DFT results

Compound	Space group	Theory	Remark	Result
SrZn$_{2}$InSi	I4mm	WC	doubtful: it includes the strain energy of another functional's geometry	formation energy per atom -0.30 eV atom⁻¹
Mo$_{2}$Al	I4/mmm	rVV10	-	near-Fermi-level density of states (DOS, window half-width ≈ 0.2 eV) 0.878 states/eV per atom; Fermi-surface average of v$_{F}$ 3.142 10⁵ m/s